[r2SCAN] GaAs, vacancy on the As sublattice complexed with a Cu-for-Ga substitution, charge +1, atom: As with 1 Cu at 2.30 Å and 3 Ga at 2.41 to 2.44 Å, 2.3 Å from the defect: ground-state Bader charge of As = -0.60 e, Bader charge difference Δq of As (defective minus pristine crystal) = 0.07 e